DFT results

According to DFT-LDA, CoPd (No. 51) (remark: doubtful: it includes the strain energy of another functional's geometry) has an enthalpy of mixing ΔH<sub>mix</sub> with respect to pure P63/mmc cobalt and P63/mmc palladium of 77.81 meV atom⁻¹.